Calculated properties

Mn2FeAl (P4/mmm) was studied in PBEsol, where its formation enthalpy equals -0.08 eV/atom. Within LDA, Mg3ZnSeSTe2 (Pm) (2 + 2 superlattice) is found to have a direction-averaged hole mass mh (harmonic mean) of 0.472 m_e. Ba3PtPd4Au4 intermetallic (P2, monoclinic) (2/2 superlattice) was studied in PBEsol, where its formation enthalpy equals -0.58 eV/atom. CrB-type YGe (Cmcm, orthorhombic) was studied in SevenNet-0 (machine-learned potential), where its mean atomic volume equals 23.1 Å3/atom. the tantalum niobium sulfide TaNbS4 (P-6m2, hexagonal) (1/1 superlattice) was studied in r2SCAN+D3(BJ), where its mean atomic volume equals 19.2 Å3/atom. Within PET-OMat-S (machine-learned potential), the lithium rhenium tungsten sulfide Li4ReWS6 (R32, rhombohedral) (2/2 superlattice) is found to have a formation enthalpy of -0.76 eV/atom. Within PBEsol, Li2RuIrNi2Ga2 (P-4m2, tetragonal) (1/1 superlattice) is found to have a density of states N(E) averaged over approximately EF ± 0.4 eV of 0.683 states/eV per atom. Within r2SCAN, Ba2AgIrS4 (Amm2) (2 + 2 superlattice) is found to have a mean bond length at the Ag site for 4-fold coordination of 2.556 angstrom.